{"formula": "a 6-atom Re cluster on bare AlN(10-10)", "case": "unreacted with the surface", "xc": "HSE06+D3(BJ)//r2SCAN+rVV10", "remark": "the same calculation in r2SCAN+rVV10 missed its lab check; a larger cell may hold a lower, longer shape; the program warned about an electronic state; the flat form isn't level", "energy of the heaped or upright form less the flat-lying form [eV]": 0.91}
{"formula": "cluster of 5 Mg atoms on Pt(111)", "case": "unreacted with the surface", "xc": "RPBE", "remark": "the same calculation in r2SCAN+rVV10 missed its lab check", "energy of the heaped or upright form less the flat-lying form [eV]": 1.20}